When monoclinic Li$_{4}$MnSn$_{2}$Se$_{7}$ (Cc, no. 9) is calculated with HSE, the calculated direct band gap is 2.49 eV and the calculated band gap with SOC is 2.42 eV.